First-principles data

When gaseous FeCl2(CO)2 (name: dicarbonyldichloroiron) is calculated with CCSD(T)//ωB97X-D3(BJ) (remark: not checked against measurements; spin-contaminated), the EA_v is 1.56 eV, the adiabatic electron affinity E<sub>ea</sub> is 2.50 eV and the first VDE of the corresponding monoanion is 3.03 eV.